Co<sub>2</sub>MnSn (Fm-3m) | r²SCAN | maximum on-site magnetic moment 3.40 μ_B | magnetization 1.15 T | absolute spin polarisation at the Fermi level 29 % | energetic preference for ferromagnetism over the lowest-lying alternative ordering 103 meV per magnetic atom [lab value: ordered moment 3.6 μB (L2_1, for Mn); Co2MnSn (Fm-3m): saturation magnetisation 0.993 T (298 K, effective magnetisation, includes small anisotropy contribution; 100 nm film, ferromagnetic resonance)]
CuTiO3 (P1) | r²SCAN+U | maximum on-site magnetic moment 0.69 μ_B | magnetization 0.00 T | energetic preference for ferromagnetism over the lowest-lying alternative ordering -2 meV per magnetic atom
ScCo2In (Pmma) | r²SCAN (remark: the magnetic order is undecided) | maximum on-site magnetic moment 1.90 μ_B | magnetization 0.00 T | absolute spin polarisation at the Fermi level 0.00 % | energetic preference for ferromagnetism over the lowest-lying alternative ordering -1 meV per magnetic atom
MgVO<sub>3</sub> (Pnma) | r²SCAN+U | maximum on-site magnetic moment 0.78 μ_B | magnetization 0.00 T | energetic preference for ferromagnetism over the lowest-lying alternative ordering -13 meV per magnetic atom
MnFe2CoAl4 (P4/mmm) | r²SCAN | maximum on-site magnetic moment 3.06 μ_B | magnetization 0.20 T | absolute spin polarisation at the Fermi level 31 % | energetic preference for ferromagnetism over the lowest-lying alternative ordering -36 meV per magnetic atom
CuMg<sub>5</sub>O<sub>6</sub> (C2/m) | r²SCAN+U | maximum on-site magnetic moment 0.67 μ_B | magnetization 0.00 T | energetic preference for ferromagnetism over the lowest-lying alternative ordering -90 meV per magnetic atom
Fe10Co3Si11 (P3) | r²SCAN | maximum on-site magnetic moment 2.98 μ_B | magnetization 0.68 T | absolute spin polarisation at the Fermi level 33 % | energetic preference for ferromagnetism over the lowest-lying alternative ordering 19 meV per magnetic atom
FeBe4 (I4/m) | r²SCAN | maximum on-site magnetic moment 1.80 μ_B | magnetization 0.00 T | absolute spin polarisation at the Fermi level 0.00 % | energetic preference for ferromagnetism over the lowest-lying alternative ordering -43 meV per magnetic atom